{"compound": "Ba3Cr2S6", "space_group": "R-3c", "system": "neutral Cr vacancy (site 2 of 2), 44-atom cell, from the pure elements", "method": "PBEsol", "remark": "not the ground state", "defect formation energy [eV]": 3.6}
{"compound": "Cu1 H2 Ti2", "space_group": "I4/mmm", "system": "(100)-oriented surface, film thickness 9.3 Å", "method": "LDA", "mean density of states in a window of roughly ±0.2 eV centred on E_F [states/eV per atom]": 0.736}
{"compound": "Al9 Ca1 Ir2", "space_group": "P6/mmm", "method": "MACE-MPA-0 (machine-learned potential)", "elastic tensor component C44 [GPa]": 49.75, "Poisson's ratio (Voigt–Reuss–Hill average)": 0.316}
{"compound": "Ca2ScSbO6", "space_group": "P21/c", "system": "(010) surface, 5.6 Å film", "method": "HSE06", "ionisation energy [eV]": 6.5}